{"compound": "the aqueous oxidation of the Si-Si bond of Si(SiH3)2(OH)-SiH3 (a cluster model of silicon) by H2O2 with NH3", "system": "3 further explicit waters, etchant at 1 mol/L, its parts already together, multistep oxidation", "method": "ωB97M-V/SMD//B3LYP-D4", "remark": "this method missed its lab check", "G(reactant complex) − G(separated reactants) at 25 °C [kJ/mol]": 16.0, "relative Gibbs energy of TS1 (Si-O bond forming and H transfer, 25 °C, separated reactants taken as zero) [kJ/mol]": 52.2, "Gibbs energy of the addition intermediate at 25 °C measured from the isolated reactants [kJ/mol]": 34.0, "ΔG(25 °C) for separated reactants → TS2 (Si–Si and O–O cleavage with Si–O formation and H transfer) [kJ/mol]": 50.2, "Gibbs free energy of the product complex relative to the separated reactants at 25 °C [kJ/mol]": -502.0}
{"compound": "Ti-O cleavage reaction in the wet etch of Ti silicate by aqueous HF2⁻ (model cluster Ti(OH)3-OSi(OH)3)", "system": "3 further explicit waters, etchant at 1 mol/L, a path on which the metal first binds the new group", "method": "ωB97M-V/SMD//B3LYP-D4", "remark": "this method missed its lab check; includes the metal's uptake of water; the metal may hold too few waters; forms with a further bridge, which can be much lower, were left out", "G(reactant complex) − G(separated reactants) at 25 °C [kJ/mol]": -7.4, "Gibbs free energy of the first transition state (Ti-F bond formation) relative to the separated reactants at 25 °C [kJ/mol]": 6.5, "relative free energy ΔG of IM1 at 25 °C (bond still intact, new ligand other than water at the metal centre, separated reactants taken as zero) [kJ/mol]": -31.7, "ΔG of TS2 vs. separated reactants (Ti–F formation, 25 °C) [kJ/mol]": -19.5, "Gibbs free energy of the second intermediate (bond intact, new non-water ligand on the metal) relative to the separated reactants at 25 °C [kJ/mol]": -64.5, "ΔG‡ of TS3 (step with 2 H transfers) with respect to the separated reactants at 25 °C [kJ/mol]": -9.0}
{"compound": "aqueous cleavage of the Si-O bond of Si(CH2SiH3)(OH)2-OSiH3 (a cluster model of a low-k film or a silane's monolayer) by H3PO4", "system": "3 further explicit waters, etchant at 1 mol/L, associative path", "method": "ωB97M-V/SMD//B3LYP-D4", "remark": "this method missed its lab check", "G(reactant complex) − G(separated reactants) at 25 °C [kJ/mol]": 16.4, "Gibbs free energy of the first transition state (Si-O bond formation) relative to the separated reactants at 25 °C [kJ/mol]": 62.2, "free-energy difference at 25 °C (first intermediate, an adduct, minus separated reactants) [kJ/mol]": 60.1, "ΔG of TS2 vs. separated reactants (H transfer, 25 °C) [kJ/mol]": 69.1, "Gibbs energy ΔG of the 2nd intermediate (addition complex) relative to the infinitely separated reactants at 25 °C [kJ/mol]": 63.7, "G_rel of TS3 (breaking Si···O bond, 2 H transfers, zero at separated reactants, 25 °C) [kJ/mol]": 88.4}
{"compound": "wet-etch step in which HF in water breaks the Si-N bond of the SiBN cluster model Si(NH2)3-NHBH2", "system": "3 further explicit waters, etchant at 1 mol/L, associative path", "method": "DLPNO-CCSD(T)/CBS//B3LYP-D4 plus ωB97M-V/SMD solvation", "remark": "this method missed its lab check", "G(reactant complex) − G(separated reactants) at 25 °C [kJ/mol]": 9.6, "Gibbs free energy of the first transition state (Si-F bond formation) relative to the separated reactants at 25 °C [kJ/mol]": 11.9, "free-energy difference at 25 °C (first intermediate, an adduct, minus separated reactants) [kJ/mol]": -45.9, "Gibbs free energy change from the free reactants to the second transition state (formation of the Si–O bond and 2 hydrogen transfers) at 25 °C [kJ/mol]": 35.9, "Gibbs energy ΔG of the 2nd intermediate (addition complex) relative to the infinitely separated reactants at 25 °C [kJ/mol]": -56.8, "G_rel of TS3 (breaking Si···N bond, 2 H transfers, zero at separated reactants, 25 °C) [kJ/mol]": 42.5}
{"compound": "aqueous cleavage of the Si-O bond of Si(OH)2-O in the ring Si(OH)2O(Si(OH)2O)3 (a cluster model of SiO2) by F⁻", "system": "3 further explicit waters, etchant at 1 mol/L, associative path", "method": "LC-ωPBE-D3(BJ)/SMD//B3LYP-D4", "remark": "this method missed its lab check", "G(reactant complex) − G(separated reactants) at 25 °C [kJ/mol]": -10.4, "Gibbs free energy of the first transition state (Si-F bond formation) relative to the separated reactants at 25 °C [kJ/mol]": 26.2, "Gibbs energy of the addition intermediate at 25 °C measured from the isolated reactants [kJ/mol]": 5.2, "ΔG of TS2 vs. separated reactants (Si–O cleavage, 25 °C) [kJ/mol]": 45.9, "Gibbs free energy of the product complex relative to the separated reactants at 25 °C [kJ/mol]": 11.9}
{"compound": "the aqueous cleavage of the Si-O bond of Si(OPO(OH)2)(OSiH3)2-OSiH3 (a cluster model of SiO2) by HF with H3O⁺", "system": "3 further explicit waters, etchant at 1 mol/L, its parts already together, associative path", "method": "r2SCAN-D4/SMD//B3LYP-D4", "remark": "this method missed its lab check", "G(reactant complex) − G(separated reactants) at 25 °C [kJ/mol]": 2.0, "relative Gibbs energy of TS1 (Si-F bond forming and H transfer, 25 °C, separated reactants taken as zero) [kJ/mol]": 40.8, "free-energy difference at 25 °C (first intermediate, an adduct, minus separated reactants) [kJ/mol]": 14.1, "ΔG of TS2 vs. separated reactants (H transfer, 25 °C) [kJ/mol]": 26.4, "Gibbs energy ΔG of the 2nd intermediate (addition complex) relative to the infinitely separated reactants at 25 °C [kJ/mol]": 16.9, "ΔG(TS3, Si–O cleavage) vs. separated reactants at 25 °C [kJ/mol]": 22.7}
{"compound": "Ge–Si bond cleavage in GeH(SiH3)F-SiH3 (a cluster model of SiGe) by F⁻ in aqueous solution", "system": "3 further explicit waters, etchant at 1 mol/L, associative path", "method": "ωB97M-V/C-PCM//B3LYP-D4", "remark": "this method missed its lab check", "G(reactant complex) − G(separated reactants) at 25 °C [kJ/mol]": 22.6, "Gibbs free energy of the first transition state (Ge-F bond formation) relative to the separated reactants at 25 °C [kJ/mol]": 28.8, "free-energy difference at 25 °C (first intermediate, an adduct, minus separated reactants) [kJ/mol]": 6.4, "G_rel of intermediate 2 after bond scission and attachment of a new group to the center (25 °C, reference: separated reactants) [kJ/mol]": 128.9, "Gibbs free energy of TS3 (H transfer) relative to the separated reactants at 25 °C [kJ/mol]": 135.7, "Gibbs free energy of the product complex relative to the separated reactants at 25 °C [kJ/mol]": -11.5}
{"compound": "Si–C bond cleavage in the SiC or SiCO cluster model Si(CH2SiH3)F2-CH2SiH3 by HF2⁻ in aqueous solution", "system": "3 further explicit waters, etchant at 1 mol/L, associative path", "method": "ωB97M-V/C-PCM//B3LYP-D4", "remark": "this method missed its lab check", "G(reactant complex) − G(separated reactants) at 25 °C [kJ/mol]": 36.5, "Gibbs free energy of the first transition state (Si-F bond formation) relative to the separated reactants at 25 °C [kJ/mol]": 46.4, "Gibbs energy of the addition intermediate at 25 °C measured from the isolated reactants [kJ/mol]": 25.2, "G_rel(TS2) at 25 °C (Si–C bond rupture and H transfer, separated reactants = 0) [kJ/mol]": 148.2, "Gibbs free energy of the product complex relative to the separated reactants at 25 °C [kJ/mol]": -85.1}
{"compound": "the aqueous cleavage of the Si-O bond of Si(OH)3-OCH3 (a cluster model of deposited SiO2) by OH⁻", "system": "3 further explicit waters, etchant at 1 mol/L, associative path", "method": "PBE0-D3(BJ)/SMD//B3LYP-D4", "remark": "this method missed its lab check", "G(reactant complex) − G(separated reactants) at 25 °C [kJ/mol]": -9.9, "Gibbs free energy of the first transition state (Si-O bond formation) relative to the separated reactants at 25 °C [kJ/mol]": 42.0, "Gibbs energy of the addition intermediate at 25 °C measured from the isolated reactants [kJ/mol]": 13.9, "ΔG of TS2 vs. separated reactants (Si–O cleavage, 25 °C) [kJ/mol]": 34.9, "Gibbs free energy of the product complex relative to the separated reactants at 25 °C [kJ/mol]": -15.4}
{"compound": "wet-etch step in which aqueous H2O2 breaks the Y-O bond of the Y2O3 cluster model Y(OH)F(H2O)-OY(OH)2(H2O) while keeping its own O-O bond", "system": "3 further explicit waters, etchant at 1 mol/L, a path on which the metal first binds the new group", "method": "PBE0-D3(BJ)/SMD//B3LYP-D4", "remark": "this method missed its lab check; includes the metal's uptake of water; the metal may hold too few waters; forms with a further bridge, which can be much lower, were left out", "G(reactant complex) − G(separated reactants) at 25 °C [kJ/mol]": -53.5, "relative Gibbs energy of TS1 (Y-O bond forming and H transfer, 25 °C, separated reactants taken as zero) [kJ/mol]": -35.2, "G(intermediate) − G(separated reactants) at 25 °C (bond intact, new non-aqua ligand on the metal) [kJ/mol]": -70.1, "ΔG of TS2 vs. separated reactants (Y–O cleavage, 25 °C) [kJ/mol]": -41.2, "Gibbs free energy of the product complex relative to the separated reactants at 25 °C [kJ/mol]": -51.4}
{"compound": "wet-etch step in which HF in water breaks the Si-O bond of the SiO2 cluster model Si(OSiH3)(OH)2-OSiH3", "system": "no further explicit waters, etchant at 1 mol/L, associative path", "method": "ωB97M-V/SMD//B3LYP-D4", "remark": "this method missed its lab check", "G(reactant complex) − G(separated reactants) at 25 °C [kJ/mol]": 10.4, "relative Gibbs energy of TS1 (Si-F bond forming and H transfer, 25 °C, separated reactants taken as zero) [kJ/mol]": 98.6, "Gibbs energy of the addition intermediate at 25 °C measured from the isolated reactants [kJ/mol]": 8.7, "Gibbs energy of the Si–O cleavage/H-transfer transition state TS2 at 25 °C relative to the reactants at infinite separation [kJ/mol]": 97.1, "Gibbs free energy of the product complex relative to the separated reactants at 25 °C [kJ/mol]": -3.3}
{"compound": "the aqueous cleavage of the Si-O bond of Si(OH)3-OH by HF", "system": "1 further explicit water, etchant at 1 mol/L, associative path", "method": "DLPNO-CCSD(T)/CBS//B3LYP-D4 plus ωB97M-V/SMD solvation", "remark": "this method missed its lab check", "G(reactant complex) − G(separated reactants) at 25 °C [kJ/mol]": 24.8, "ΔG‡(TS1) relative to separated reactants (Si–F formation + 2 H transfers, 25 °C) [kJ/mol]": 86.3, "Gibbs energy of the addition intermediate at 25 °C measured from the isolated reactants [kJ/mol]": 21.3, "ΔG of TS2 vs. separated reactants (Si–O cleavage, 25 °C) [kJ/mol]": 20.7, "Gibbs free energy of the product complex relative to the separated reactants at 25 °C [kJ/mol]": -10.7}
{"compound": "Si–Cl bond cleavage in Si(OH)3-Cl by HF2⁻ in aqueous solution", "system": "3 further explicit waters, etchant at 1 mol/L, associative path", "method": "ωB97M-V/C-PCM//B3LYP-D4", "remark": "this method missed its lab check", "G(reactant complex) − G(separated reactants) at 25 °C [kJ/mol]": 2.0, "relative Gibbs energy of TS1 (Si-F bond forming and H transfer, 25 °C, separated reactants taken as zero) [kJ/mol]": 24.5, "Gibbs energy of the addition intermediate at 25 °C measured from the isolated reactants [kJ/mol]": -9.7, "ΔG of TS2 vs. separated reactants (Si–Cl cleavage, 25 °C) [kJ/mol]": -10.6, "Gibbs free energy of the product complex relative to the separated reactants at 25 °C [kJ/mol]": -69.7}
{"compound": "solution-phase oxidation by HO2⁻ of the Ge–Si linkage in GeH2(OH)–SiH3 (a cluster mimicking SiGe, with water as solvent)", "system": "3 further explicit waters, etchant at 1 mol/L, multistep oxidation", "method": "LC-ωPBE-D3(BJ)/SMD//B3LYP-D4", "remark": "this method missed its lab check", "G(reactant complex) − G(separated reactants) at 25 °C [kJ/mol]": 12.1, "relative Gibbs energy of TS1 (Si-O bond forming and H transfer, 25 °C, separated reactants taken as zero) [kJ/mol]": 30.8, "ΔG of the pre-cleavage intermediate measured from the separated reactants at 25 °C [kJ/mol]": 16.4, "Gibbs energy of the second transition state relative to the separated reactants (Ge-O forms, Ge-Si breaks and O-O breaks, 25 °C) [kJ/mol]": 59.0, "Gibbs free energy of the product complex relative to the separated reactants at 25 °C [kJ/mol]": -444.9}
{"compound": "solution-phase oxidation by HO2⁻ of the Si–Ge linkage in Si(GeH3)2F–GeH3 (a cluster mimicking SiGe, with water as solvent)", "system": "3 further explicit waters, etchant at 1 mol/L, multistep oxidation", "method": "ωB97M-V/C-PCM//B3LYP-D4", "remark": "this method missed its lab check", "G(reactant complex) − G(separated reactants) at 25 °C [kJ/mol]": 15.4, "Gibbs energy of the addition intermediate at 25 °C measured from the isolated reactants [kJ/mol]": -41.2, "G(TS2) − G(separated reactants) at 25 °C (TS2: Ge–O formation, Si–Ge and O–O cleavage, H transfer) [kJ/mol]": -10.9, "Gibbs free energy of the product complex relative to the separated reactants at 25 °C [kJ/mol]": -458.3}
{"compound": "oxidation of the In–Sb bond in the InSb cluster model InCl2(H2O)-SbH2 by Br2 in aqueous solution", "system": "3 further explicit waters, etchant at 1 mol/L, one-step oxidation", "method": "LC-ωPBE-D3(BJ)/SMD//B3LYP-D4", "remark": "this method missed its lab check; includes the metal's uptake of water; the metal may hold too few waters", "G(reactant complex) − G(separated reactants) at 25 °C [kJ/mol]": 46.6, "Gibbs free energy of the product complex relative to the separated reactants at 25 °C [kJ/mol]": -240.9}
{"compound": "wet-etch step in which H3PO4 in water breaks the Al-O bond of the Al2O3 cluster model Al(OH)F(H2O)-OAl(OH)2(H2O)", "system": "3 further explicit waters, etchant at 1 mol/L, a path on which the metal first binds the new group", "method": "PBE0-D3(BJ)/SMD//B3LYP-D4", "remark": "this method missed its lab check; includes the metal's uptake of water; the metal may hold too few waters; forms with a further bridge, which can be much lower, were left out", "G(reactant complex) − G(separated reactants) at 25 °C [kJ/mol]": -31.4, "Gibbs free energy of the first transition state (Al-O bond formation) relative to the separated reactants at 25 °C [kJ/mol]": -7.1, "G(intermediate) − G(separated reactants) at 25 °C (bond intact, new non-aqua ligand on the metal) [kJ/mol]": -66.6, "Gibbs energy of the Al–O cleavage/H-transfer transition state TS2 at 25 °C relative to the reactants at infinite separation [kJ/mol]": -22.8, "Gibbs free energy of the product complex relative to the separated reactants at 25 °C [kJ/mol]": -43.1}
{"compound": "the aqueous cleavage of the Si-N bond of Si(OSiH3)2(OH)-NHSiH3 (a cluster model of silicon oxynitride) by water (helped by H3PO4)", "system": "3 further explicit waters, etchant at 1 mol/L, associative path", "method": "ωB97M-V/SMD//B3LYP-D4", "remark": "this method missed its lab check", "G(reactant complex) − G(separated reactants) at 25 °C [kJ/mol]": 40.7, "Gibbs free energy of the first transition state (Si-O bond formation) relative to the separated reactants at 25 °C [kJ/mol]": 58.1, "free-energy difference at 25 °C (first intermediate, an adduct, minus separated reactants) [kJ/mol]": 38.3, "Gibbs energy ΔG of the 2nd intermediate (addition complex) relative to the infinitely separated reactants at 25 °C [kJ/mol]": 35.4, "Gibbs free energy of the product complex relative to the separated reactants at 25 °C [kJ/mol]": -25.0}
{"compound": "aqueous cleavage of the Si-O bond of Si(OH)3-OSO2OH (a cluster model of SiO2 in sulfuric acid) by acid hydrolysis with H3O⁺", "system": "3 further explicit waters, etchant at 1 mol/L, associative path", "method": "PBE0-D3(BJ)/SMD//B3LYP-D4", "remark": "this method missed its lab check; probably too high, as the hydronium must stay beside the bond", "G(reactant complex) − G(separated reactants) at 25 °C [kJ/mol]": -4.3, "Gibbs free energy of the first transition state (Si-O bond formation) relative to the separated reactants at 25 °C [kJ/mol]": 28.5, "Gibbs energy of the addition intermediate at 25 °C measured from the isolated reactants [kJ/mol]": 26.9, "Gibbs energy of the Si–O cleavage/H-transfer transition state TS2 at 25 °C relative to the reactants at infinite separation [kJ/mol]": 26.6, "Gibbs free energy of the product complex relative to the separated reactants at 25 °C [kJ/mol]": -11.0}
{"compound": "aqueous etch step in which OH⁻ breaks the Si-O bond of the SiF3-OSi(CH3)3 cluster (a model for a silylated oxide or low-k layer)", "system": "3 further explicit waters, etchant at 1 mol/L, associative path", "method": "ωB97M-V/C-PCM//B3LYP-D4", "remark": "this method missed its lab check", "G(reactant complex) − G(separated reactants) at 25 °C [kJ/mol]": 43.9, "free-energy difference at 25 °C (first intermediate, an adduct, minus separated reactants) [kJ/mol]": -62.6, "ΔG of TS2 vs. separated reactants (Si–O formation, 25 °C) [kJ/mol]": -26.1, "Gibbs energy ΔG of the 2nd intermediate (addition complex) relative to the infinitely separated reactants at 25 °C [kJ/mol]": -32.9, "ΔG‡ of TS3 (step with 2 H transfers) with respect to the separated reactants at 25 °C [kJ/mol]": 7.6, "Gibbs energy ΔG at 25 °C of the third intermediate (an adduct) referenced to infinitely separated reactants [kJ/mol]": -17.4}
{"compound": "the aqueous cleavage of the Si-F bond of SiH3-F by acid hydrolysis with H3O⁺", "system": "3 further explicit waters, etchant at 1 mol/L, associative path", "method": "ωB97M-V/SMD//B3LYP-D4", "remark": "this method missed its lab check; probably too high, as the hydronium must stay beside the bond", "G(reactant complex) − G(separated reactants) at 25 °C [kJ/mol]": 30.4, "Gibbs energy of the addition intermediate at 25 °C measured from the isolated reactants [kJ/mol]": 45.4, "Gibbs energy of the Si–F cleavage/H-transfer transition state TS2 at 25 °C relative to the reactants at infinite separation [kJ/mol]": 72.1, "Gibbs free energy of the product complex relative to the separated reactants at 25 °C [kJ/mol]": 62.5}
{"compound": "H3PO4-assisted hydrolysis of the Ge–Si bond in the SiGe cluster model Ge(SiH3)(OH)2-SiH3 in aqueous solution", "system": "3 further explicit waters, etchant at 1 mol/L, direct path with no adduct", "method": "PBE0-D3(BJ)/SMD//B3LYP-D4", "remark": "this method missed its lab check", "G(reactant complex) − G(separated reactants) at 25 °C [kJ/mol]": 1.3, "ΔG‡(TS1) from separated reactants for Ge–O formation, Ge–Si cleavage and H transfer at 25 °C [kJ/mol]": 165.0, "Gibbs energy with respect to the infinitely separated reactants of the intermediate with the bond cleaved and a new group attached to the centre at 25 °C [kJ/mol]": 152.4, "ΔG of TS2 vs. separated reactants (H transfer, 25 °C) [kJ/mol]": 167.4, "Gibbs free energy of the product complex relative to the separated reactants at 25 °C [kJ/mol]": 6.4}
{"compound": "the aqueous cleavage of the Si-N bond of Si(NH2)3-N(CH3)SiH3 (a cluster model of SiCN) by OH⁻", "system": "3 further explicit waters, etchant at 1 mol/L, associative path", "method": "PBE0-D3(BJ)/SMD//B3LYP-D4", "remark": "this method missed its lab check", "G(reactant complex) − G(separated reactants) at 25 °C [kJ/mol]": 26.7, "Gibbs free energy of the first transition state (Si-O bond formation) relative to the separated reactants at 25 °C [kJ/mol]": 67.7, "free-energy difference at 25 °C (first intermediate, an adduct, minus separated reactants) [kJ/mol]": 44.9, "ΔG of TS2 vs. separated reactants (H transfer, 25 °C) [kJ/mol]": 46.6, "Gibbs energy ΔG of the 2nd intermediate (addition complex) relative to the infinitely separated reactants at 25 °C [kJ/mol]": 13.5, "Gibbs energy ΔG at 25 °C of the third intermediate (an adduct) referenced to infinitely separated reactants [kJ/mol]": 62.9}
{"compound": "aqueous oxidation of the Si-Si bond of SiH(SiH3)2-SiH3 (a cluster model of silicon) by H2O2 with H3O⁺", "system": "3 further explicit waters, etchant at 1 mol/L, its parts already together, one-step oxidation", "method": "ωB97M-V/SMD//B3LYP-D4", "remark": "this method missed its lab check", "G(reactant complex) − G(separated reactants) at 25 °C [kJ/mol]": 23.7, "Gibbs energy of the transition state relative to the separated reactants (2 Si-O bonds form, Si-Si breaks, O-O breaks and 2 H transfers, 25 °C) [kJ/mol]": 142.5, "Gibbs free energy of the product complex relative to the separated reactants at 25 °C [kJ/mol]": -466.8}